Computed values

formula; space group; case; functional; remark; result
NiCu2Pt; P4/mmm, #123; -; DFT-PBEsol; -; bulk resistivity at room temperature 6.6 uOhm cm
Mg2AsP3; C2; -; OFR2; -; theoretical smallest direct gap 1.278 eV
La2GaSn; Amm2; on the lattice of Sr2GaSn; DFT-PBEsol; -; "e-ph coupling constant 0.454; electron mean free path λ (300 K) 2.171 nm"
ordered TiSi0.5Ge0.5; Cmmm, #65; -; LDA (VWN); doubtful; average electron speed at the Fermi level 3.151 10⁵ m/s
Cr4Mg; P-1, #2; -; WC; -; N(E) within ~0.4 eV of E_F 0.931 states/eV per atom
ordered Hg0.5Mg0.5Se0.75Te0.25; P-4m2, #115; -; DFT-HSE06; -; "unit-cell edge length a 4.390 Å; c-axis length 12.14 Å; crystallographic density D_x 5.781 g/cm^3; average nearest-neighbor distance ⟨d_NN⟩ 2.644 Å; minimum distance from Hg to its nearest neighbors 2.689 Å; maximum first-shell bond length around mercury 2.802 Å"
YNiSi; P4/nmm, #129; -; PET-OMat-S (machine-learned potential); without LO-TO splitting; top zone-centre optical mode 322 cm⁻¹
TiAg3; P63/mmc; +2% biaxial strain in the (0001) plane; DFT-HSE06; -; theoretical bandgap 0.00 eV